Crystal  Method  Remark  Result
one adsorbed Rh atom at an A-type step (square microfacet) of Rh(111) with an alternating Rh–Ag step edge  transition-state theory on RPBE with PBEsol's prefactor  the same calculation in r2SCAN+rVV10 missed its lab check on barriers; the adatom is metastable, as it's lower once it enters or rearranges the surface; the added element's arrangement is assumed  terrace site-to-site jump frequency per path at 25 °C 2.4e+09 s⁻¹; terrace site-to-site jump frequency per path at 100 °C 9.7e+09 s⁻¹; terrace site-to-site jump frequency per path at 250 °C 4.7e+10 s⁻¹; terrace site-to-site jump frequency per path at 400 °C 1.1e+11 s⁻¹
one adsorbed Os atom at an A-type step (square, {100}-like step face) on Os(0001)  transition-state theory on RPBE with r2SCAN+rVV10's prefactor  the same calculation in r2SCAN+rVV10 missed its lab check on barriers  terrace site-to-site jump frequency per path at 25 °C 0.0090 s⁻¹; terrace site-to-site jump frequency per path at 100 °C 7.9 s⁻¹; terrace site-to-site jump frequency per path at 250 °C 18000 s⁻¹; terrace site-to-site jump frequency per path at 400 °C 1.3e+06 s⁻¹
a single Ag adatom at a close-packed step of Mo(110)  transition-state theory on RPBE with r2SCAN+rVV10's prefactor  the same calculation in r2SCAN+rVV10 missed its lab check on barriers  terrace site-to-site jump frequency per path at 25 °C 4.8e+09 s⁻¹; terrace site-to-site jump frequency per path at 100 °C 1.3e+10 s⁻¹
one adsorbed Ir atom at a B-type step (triangular microfacet) of Ir(111) with an alternating Ir–Sb step edge  transition-state theory on r2SCAN+rVV10  this method missed its lab check on barriers; the search for paths was incomplete; the adatom is metastable, as it's lower once it enters or rearranges the surface; a saddle lies slightly off the traced path; the added element's arrangement is assumed  terrace site-to-site jump frequency per path at 25 °C 6.6e+06 s⁻¹; terrace site-to-site jump frequency per path at 100 °C 8.4e+07 s⁻¹; terrace site-to-site jump frequency per path at 250 °C 1.6e+09 s⁻¹; terrace site-to-site jump frequency per path at 400 °C 7.8e+09 s⁻¹